First-principles data

Formula & Space group & Functional & Remark & E_f [eV per atom] \\
\hline
Ti₄BN₃ & No. 166 & vdW-DF3-opt2 & - & -1.61 \\
RhIn2 & P4/mmm & PBEsol & - & -0.32 \\
ordered CuIn₀.₂Al₀.₈ & No. 123 & LDA & doubtful: it includes the strain energy of another functional's geometry & -0.07 \\
TiPdNiSn & No. 216 & OFR2 & - & -0.48 \\
SrSnS3 & Pnma & vdW-DF2 & - & -1.19 \\
Zn4SSe2Te & Pmm2 & r2SCAN & - & -0.78 \\
Sr₂MgBN₃ & No. 123 & PET-OMAD-S (machine-learned potential) & - & -0.87 \\
CaMgC3 & Pmn21 & r2SCAN & - & -0.14 \\
Hf₂AgNi & No. 38 & r2SCAN+rVV10 & - & -0.09 \\
Ti3TaNb2Mo3Al3 & Cmm2 & GAM & - & -0.28 \\
KNa₂SbO₄ & No. 121 & LDA & - & -1.84 \\
Ga3AlSb4 & Pm & r2SCAN & - & -0.23 \\